Calculated properties

We ran HSEsol on GaCo4Sc5(110) (P4/mmm) (6.6 Å slab) and found that its computed band gap is 0.0 eV. We ran r2SCAN+SOC on ZnAuGe(110) (F-43m) (6.4 Å slab) and found that its work function is 4.6 eV. We ran vdW-DF2 on the (110) surface of BeTlCl3 (C2/m) (13.6 Å film) and found that its electron affinity is 3.1 eV. When Hg substituting for Cd (site 3 of 4) in ordered Cd0.875Zn0.125S (Imm2) (1 of 14 replaced) is calculated with evGW0@r2SCAN (remark: doubtful: the step to a band edge, which was taken from another method's bands, may not hold here), the computed widest gap near the Fermi level is 0.749 eV and the computed gap between filled and empty levels is 0.749 eV.